| Crystal | Space group | Method | V/N [Å³ per atom] |
|---|---|---|---|
| Cu2Ta4O11 | Cc, No. 9 | r²SCAN+U | 12 |